DFT results

1. rhombohedral strontium subnitride (Sr2N) (R-3m, no. 166): r²SCAN+rVV10 Sr phonon band center 122 1/cm, N phonon band center 312 1/cm